Compound, Space group, Functional, Crystallographic density D_x [g/cc], Average nearest-neighbour interatomic distance [angstrom], a-axis length [angstrom], c [angstrom], Average nearest-neighbor distance at the 14-coordinate Pd site [angstrom]
Mg6IrPd2, P-3m1, DFT (r2SCAN), 5.930, 2.668, 4.556, 8.581, 2.989